Formula & Symmetry & Case & Theory & Remark & Result \\
\hline
bilayer of WSSe (S-W-Se from the bottom) on WSSe (Se-W-S from the bottom) with its upper layer shifted 5/12 of the cell's long diagonal from AbA AbA stacking & - & at -4% biaxial strain, sites lettered from the bottom, anions in capitals, AbA BcB is at 1/3 & r2SCAN+rVV10 & not checked against measurements & relative energy with respect to AbA BcB stacking 7.35 meV per unit cell; interlayer distance between facing atomic planes 3.207 Å; change in electrostatic potential from the bottom vacuum to the top vacuum -33.4 mV \\
amorphous phase of In-Ga-Zn-O with 4:1:1 cation stoichiometry & - & O atom (bonded to 3 In; 3.71 Å from the defect) at an O vacancy with one H 4.2 Å away (charge -1; as H on metal; the missing O was bonded to 1 In and 2 Ga; the metals nearest to the vacant site are Zn at 1.7 Å, In at 1.8 Å, In at 2.3 Å, In at 2.4 Å and Ga at 3.5 Å) & r²SCAN & such values missed their lab check; a learned potential made the glass; metals trap two of the electrons, and in HSE06 such forms are almost never as stable as charge +1 & ¹⁷O NMR quadrupolar coupling parameter C_Q 5.42 MHz; EFG asymmetry parameter η 0.52 \\
NiSi & Pnma & Al-Al pair (Al on Si's site), MnP type structure, 96-site supercell & r²SCAN & not checked against measurements & binding energy of the lowest-energy configuration found (positive = attractive) 0.013 eV \\
Cu(111) (clean surface) & - & O atom (bonded to C; one of 3 alike) of intact adsorbed tricarbonyl(1,3-cyclohexadiene)ruthenium, coverage 1.14 per nm² & RPBE ΔSCF on r2SCAN+rVV10 geometries & its lab check passed, but had no case like this; partly dissociated, with a bond stretched by over 18%; at best metastable, as a reacted form is lower & BE(O 1s) relative to the Fermi edge with single-line experimental calibration 531.89 eV \\
gallium nitride & - & pair made of Mn incorporated on the Ga sublattice and Li incorporated on the Ga sublattice, charge -2, spin 2, about Cs symmetry, nucleus: Ga with 4 N at 1.93 to 1.96 Å, 3.23 Å from the atom with the most spin, mean of 2 alike & PBEsol on HSE06 geometries & the isotropic part lacks core polarization & A_iso(⁶⁹Ga) 16.7 MHz; Ga-69 dipolar hyperfine constant A_dip (A∥ = A_iso + 2A_dip) 0.76 MHz \\
4H-silicon carbide & P6₃mc, hexagonal & pair made of a C self-interstitial and P incorporated on the C sublattice, on the quasi-cubic site of C, net spin 0 μB at charge +3 and 1 μB at charge +2, in a metastable form at charge +3 & r²SCAN & it has rearranged away from the named sites; the pair isn't bound at some charges; the carrier changes its orbital on the way; one vibration describes it poorly; one charge would lose its carrier to a band; such barriers missed their lab check, and real ones can be far lower & Marcus-theory energy barrier to electron capture, initial charge +3 1.53 eV; height of the crossing point above the initial-state minimum in the configuration coordinate diagram, hole capture at q = +2 0.27 eV; Eb (Marcus), hole capture, q = +2 0.17 eV \\
amorphous In-Ga-Zn oxide (In:Ga:Zn = 1:4:1) & - & O atom (neighbours Ga at 1.81 Å (which has 5 O), Ga at 1.89 Å (5 O), Ga at 1.95 Å (5 O)), defect-free, quenched sample 8, 1 eV broadening, energy scale calibrated to ZnO's measured peak & LAK with a full core hole on r2SCAN geometries & such values missed their lab check; a learned potential made the glass & X-ray absorption onset E_onset at the O K edge (0.25 Mb criterion) 532.59 eV; O K-edge XAS centroid (528–548 eV) 539.33 eV; position of the 1st of 3 absorption peaks at the O K edge 534.1 eV; O K-edge photoabsorption peak location (no. 2 of 3) 538.4 eV; energy of the 3rd of 3 absorption maxima at the oxygen K edge 540.8 eV \\
hydroxylated α-Al2O3(0001), with 15.3 bridging OH per nm² & - & reaction O-Ta(NMe2)4* + H2O → O-Ta(NMe2)3(OH)* + HNMe2 (co-reactant's ligand exchange; following O-H* + Ta(NMe2)5 → O-Ta(NMe2)4* + HNMe2; the grafted Ta is bonded to one O of the surface), 1.37 nm² cell & r2SCAN+rVV10 & this method missed its lab check on barriers; a higher saddle may lie on the way & reaction barrier with respect to the adsorbed initial state 0.62 eV; transition-state energy relative to the separated reactants -0.05 eV; transition-state energy relative to the adsorbed products 1.30 eV \\
bare Si(100), with buckled dimers (p(2×2)) & - & reaction AlCl3 → AlCl2* + Cl* (dissociative adsorption), 1.18 nm² cell & rev-vdW-DF2//r2SCAN+rVV10 & r2SCAN+rVV10 missed its lab check on barriers; a lower path may exist; the saddle may be that of another motion & reaction barrier with respect to the adsorbed initial state 0.42 eV; transition-state energy relative to the separated reactants -1.65 eV; activation barrier for the reverse reaction 0.29 eV \\
C-type scandium oxide & - & interstitial H atom, net spin 1 μB at charge 0 and 0 μB at charge -1 & HSE & one charge is never the lowest (negative U); such values missed their lab check & structural relaxation energy of the q = 0 state from the atomic positions of the q = -1 state 1.45 eV; electron–phonon coupling strength (Huang–Rhys factor) in charge state 0, from the geometry of charge state -1 31; ħΩ (charge 0, 0/-1 configuration coordinate) 42 meV; structural relaxation energy of the q = -1 state from the atomic positions of the q = 0 state 1.62 eV; electron–phonon coupling strength (Huang–Rhys factor) in charge state -1, from the geometry of charge state 0 33; ħΩ (charge -1, 0/-1 configuration coordinate) 45 meV \\
aluminum nitride & - & pair made of Mg incorporated on the Al sublattice and Li incorporated on the Al sublattice, in its lowest form at each charge & r²SCAN & not checked against measurements & relaxation volume (charge state -1, electron reservoir at the VBM) 8.7 Å3; relaxation volume in charge state -1 with the Fermi level at the conduction band minimum 1.9 Å3; strain derivative of the defect formation energy, dE_f/dε, for biaxial tension in the (001) plane, q = -1, EF at the VBM -335 meV/%; strain derivative of the defect formation energy for uniaxial stress along [100] (tensile strain positive), charge state -1, EF at the VBM, minimum over defect orientations -145 meV/%; formation energy change per unit tensile strain under [100] uniaxial stress, highest value over orientations, q = -1, EF at the valence band maximum -107 meV/% \\
nitrogen vacancy with an added hydrogen atom near the interface of SiO₂ deposited on the polar faces of GaN & - & 1.3 Å into the GaN from interface 1, the Ga face, (0001), of GaN against SiO2 & HSE & one site in one model; shallow levels aren't counted; the passivant doesn't stay bonded at the defect; includes a wider rearrangement of the stack; its depth differs with its charge & stable charge state at the VBM of GaN 4 e; stable charge q at the GaN conduction-band edge Fermi level position 0.00 e \\
single Sn adatom on 1L-WS₂ & - & - & transition-state theory on r2SCAN+rVV10 & this method missed its lab check on barriers; a lower route may have been missed & adatom hop rate per path along the easy diffusion direction at 25 °C 800000 s⁻¹; adatom hop rate per path along the easy diffusion direction at 100 °C 1.4e+07 s⁻¹; adatom hop rate per path along the easy diffusion direction at 250 °C 3.8e+08 s⁻¹; adatom hop rate per path along the easy diffusion direction at 400 °C 2.3e+09 s⁻¹ \\
GaN/Si₃N₄ heterostructure formed on the polar surfaces of GaN & - & N atom (bonded to 1 N at 1.52 Å, 2 Si at 1.90 to 1.92 Å and 1 Ga at 2.14 Å; 0.0 Å from the defect's centre; 1.4 Å into the amorphous Si3N4 from the interface at the Ga face (0001) of GaN) at an N dangling bond (backed by two Si and one Ga) (charge +1; 1.4 Å into the amorphous Si3N4 from the interface at the Ga face (0001) of GaN) in a stack & HSE06 ΔSCF & atoms' shifts narrowly missed their lab check; one small model of the interface & defect-induced shift in the N 1s binding energy of the same atom 1.94 eV \\
W in place of one Ta atom 3.7 Å below the N-terminated ε-TaN(10-11) surface & - & - & RPBE on rescaled rev-vdW-DF2 geometries & the same calculation in rev-vdW-DF2 missed its lab check on pure metals & W-for-Ta substitution energy vs. solid tungsten and tantalum 2.19 eV \\
ligand-exchange pathway from ReF₆ + Al(CH₃)₂Cl to ReClF₅ + Al(CH₃)₂F in the gas phase & - & - & transition-state theory with Eckart tunneling on ωB97M-V//ωB97X-D3(BJ) & not checked against measurements; overstated, as the saddle lies below the reactants; strong spin-orbit coupling is left out & log₁₀ of the second-order rate constant (cm³ molecule⁻¹ s⁻¹) in the infinite-pressure limit at 100 °C -16.0; log₁₀ of the second-order rate constant (cm³ molecule⁻¹ s⁻¹) in the infinite-pressure limit at 200 °C -15.9; log₁₀ of the second-order rate constant (cm³ molecule⁻¹ s⁻¹) in the infinite-pressure limit at 300 °C -15.8; log₁₀ of the second-order rate constant (cm³ molecule⁻¹ s⁻¹) in the infinite-pressure limit at 400 °C -15.7 \\